Calculations on MgAgAu2Zn2 (#164) with r2SCAN yield a formation energy of -0.3 eV per atom.
Calculations on Fr2AmF7 (C2/c) with r2SCAN yield a formation energy of -3.1 eV per atom.
With r2SCAN, we obtain for KRhF6 (R-3) a mean Bader basin volume (K) of 19.1 Å³, a mean Bader basin volume (Rh) of 9.4 Å³ and a mean Bader basin volume (F) of 14.4 Å³.
Calculations on CsZnPO4 (Pnma) with r²SCAN + SOC yield a valence spin splitting of 0.00 meV, a valence spin splitting coefficient α of 0.00 eV Å, a conduction spin splitting of 0.00 meV and a conduction spin splitting coefficient α of 0.00 eV Å.
With r²SCAN+U, we obtain for SrVO3 (#2) a mean electron effective mass of 17.00 electron masses.
With r2SCAN, we obtain for CaGa2Al2 (#139) a shear modulus of 35.4 GPa, a Young's modulus of 90.2 GPa, a Poisson ratio of 0.27, a density of 3.94 g/cm³, a hydrostatic bulk modulus of 65.9 GPa and a universal anisotropy index of 0.11.
With r2SCAN, we obtain for Ag5ZnAl6 (#12) a permittivity at 633 nm (ε1) of -18 and a permittivity at 633 nm (ε2) of 19.
Calculations on LiPaTiO5 (#15) with r2SCAN yield a mean electron effective mass of 20.00 electron masses.
Calculations on Pd2SnSi (#26) with r2SCAN yield a states at Fermi level with spin-orbit coupling of 0.26 per eV per atom.
Calculations on Pd8Sn2As (P4/mmm) with r2SCAN yield a resistivity times mean free path along worst axis of 22.2 ×10⁻¹⁶ Ω m².
Calculations on Na2PdSnF8 (#2) with r2SCAN yield a distance to the next valence band of 0.01 eV.
Calculations on terbium borate (#40) with r2SCAN yield a distance to the next valence band of 0.22 eV.
With r2SCAN, we obtain for LaMg6In4 (P-6m2) an electrons per atom (filled shells, La 5d) of 2.2, a band centre from the Fermi level (filled shells, La 5d) of -1.94 eV, an electrons per atom (filled shells, La 4f) of 0.2, a band centre from the Fermi level (filled shells, La 4f) of -0.84 eV, an electrons per atom (filled shells, In 5s) of 1.5 and a band centre from the Fermi level (filled shells, In 5s) of -5.92 eV.
With r2SCAN, we obtain for Na4PaNp3N8 (#166) an electrons per atom (filled shells, Np 5f) of 3.7, a band centre from the Fermi level (filled shells, Np 5f) of -1.75 eV, an electrons per atom (filled shells, N 2p) of 3.8 and a band centre from the Fermi level (filled shells, N 2p) of -3.10 eV.
Calculations on Ca2TiNbO6 (P21/m) with r²SCAN+U yield an electrons per atom (filled shells, Ti 3d) of 2.1, a band centre from the valence band top (filled shells, Ti 3d) of -3.59 eV, an electrons per atom (filled shells, Nb 4d) of 2.6, a band centre from the valence band top (filled shells, Nb 4d) of -6.50 eV, an electrons per atom (filled shells, O 2p) of 5.1 and a band centre from the valence band top (filled shells, O 2p) of -4.89 eV.
With r2SCAN, we obtain for Pd6Ge2S (P-62m) a unscreened plasma energy of free electrons of 3.89 eV, a lowest plasmon of 15.32 eV, a plasmonic quality −ε1/ε2 at 633 nm of 0.23, a sunlight absorbed by an opaque piece of 41 %, a daylight through a 10 nm film of 26 % and a width of hyperbolic range of 0.00 eV.